DFT results

corundum-type indium oxide(0001) slab, 4.9 Å thick film
functional: GGA-PBEsol
electron affinity (EA): 4.48 eV
measured: In2O3 (Ia-3): electron affinity 4.5 eV

SnGe₂Te₃(010) slab (space group Cm), 6.5 Å thick film
functional: r2SCAN meta-GGA
electron affinity (EA): 4.34 eV

ordered Sn₀.₅Si₀.₅(100) slab (space group Pmma), 6.4 Å layer with hydrogen surface passivation
functional: GGA-PBE
electron affinity (EA): 3.85 eV

wurtzite zinc selenide(101̄0) slab, 10.3 Å thick film
functional: HSEsol
electron affinity (EA): 3.57 eV
measured: ZnSe (cubic, F-43m): electron affinity 4.09 eV